Simulation summary

Cl2F2Tc in Cmmm
functional: r2SCAN+rVV10
DOS near E_F (about ±0.4 eV): 0.839 states/eV per atom

In4S2Se3 in C2/m, Ge-on-In substitution (next to 3 S and 3 Se), 1/12 substitution
functional: rMS-RPBEl
DOS near E_F (about ±0.4 eV): 0.223 states/eV per atom

In2Mg7 in P-31m, neutral Mg-on-In antisite defect, 27 atoms/cell
functional: r2SCAN
DOS near E_F (about ±0.4 eV): 0.366 states/eV per atom

Cd2CsNaSb2 in P-3m1, As-on-Sb substitution, 1/8 substitution
functional: MN15-L
DOS near E_F (about ±0.4 eV): 0.085 states/eV per atom

AuIr2La3Mg3 in P31m, neutral Mg-on-Ir antisite defect, 27 atoms/cell
functional: r2SCAN
DOS near E_F (about ±0.4 eV): 0.662 states/eV per atom

GeSi3TiZr in C222_1, neutral Si vacancy defect (10-fold site), 36 atoms/cell
functional: r2SCAN+rVV10
DOS near E_F (about ±0.4 eV): 0.399 states/eV per atom

GeScZn2 in P4/mmm
functional: optPBE-vdW
DOS near E_F (about ±0.4 eV): 0.317 states/eV per atom

Mo2Ta3 in P4/mmm
functional: SG4
DOS near E_F (about ±0.4 eV): 0.911 states/eV per atom

Hf7NbRh2Zn2 in I4/mmm, far pair
functional: HISS
DOS near E_F (about ±0.4 eV): 0.455 states/eV per atom

PdRuSi2Y in I-4m2, neutral interstitial H, 25 atoms/cell
functional: HSEsol
DOS near E_F (about ±0.4 eV): 0.299 states/eV per atom

C3Ta2Zr in C2/c, neutral interstitial H, 36 atoms/cell
functional: rMS-RPBEl
DOS near E_F (about ±0.4 eV): 0.269 states/eV per atom

Co12Nb2TaTi in R3m, neutral Ti-on-Co antisite defect (next to 8 Co, 3 Nb and 1 Ti), 48 atoms/cell
functional: r2SCAN
DOS near E_F (about ±0.4 eV): 0.857 states/eV per atom

Ca5P2Sb in Fmmm, Te-on-P substitution, 1/8 substitution
functional: PBEsol
DOS near E_F (about ±0.4 eV): 0.301 states/eV per atom

C3NNb2Ti2 in R-3m
functional: vdW-DF3-opt1
DOS near E_F (about ±0.4 eV): 0.348 states/eV per atom

PdPtSn in P-62m, Bi-on-Sn substitution (next to 6 Pd and 3 Pt), 1/9 substitution
functional: LDA
DOS near E_F (about ±0.4 eV): 0.255 states/eV per atom

Mo4Nb3W in P4/mmm
functional: LDA
DOS near E_F (about ±0.4 eV): 0.572 states/eV per atom